Simulation summary

Ag in Fm-3m, (111) surface, 11.7 Å film
functional: SCC-DFTB (tight binding)
γ_surf: 1.08 J/m2
measured: Ag (Fm-3m): mean surface energy 1.14 J/m² (crystal-vapour)

(100) TiNiGe2 surface in Pmn21, no. 31, slab thickness = 3.9 Å
functional: r2SCAN
γ_surf: 1.10 J/m2

(001) marcasite-type NiAs2 surface, slab thickness = 8.9 Å
functional: PBEsol
γ_surf: 1.24 J/m2

(010) PdCdO3 surface in Cc, no. 9, slab thickness = 7.1 Å
functional: SevenNet-l3i5+D3(BJ) (machine-learned potential)
γ_surf: 0.56 J/m2

(001) MgCuAs surface in P4/nmm, no. 129, slab thickness = 12.6 Å
functional: PBE
γ_surf: 0.55 J/m2

(10-10) ScCuSi surface in P-62m, no. 189, slab thickness = 21.9 Å
functional: PBEsol
γ_surf: 2.04 J/m2

(110) TiSi surface in Fm-3m, no. 225, slab thickness = 8.9 Å
functional: PBE
remark: doubtful: it includes the strain energy of another functional's geometry
γ_surf: 1.98 J/m2

Zn2AsBr in R3m, (11-20) surface, 6.1 Å film
functional: WC
remark: doubtful: it includes the strain energy of another functional's geometry
γ_surf: 0.35 J/m2

(001) orthorhombic NaTaO3 surface in Pnma, no. 62, slab thickness = 8.3 Å
functional: PBE
γ_surf: 1.10 J/m2

(110) TiFe surface in Pm-3m, no. 221, slab thickness = 12.4 Å
functional: LDA
remark: doubtful: it includes the strain energy of another functional's geometry
γ_surf: 2.99 J/m2

(11-20) FeSe surface in P63/mmc, no. 194, slab thickness = 7.4 Å
functional: PBEsol
γ_surf: 0.75 J/m2

Nb2Cr2CN in P4mm, (110) surface, 6.4 Å film
functional: PBE
remark: doubtful: it includes the strain energy of another functional's geometry
γ_surf: 1.90 J/m2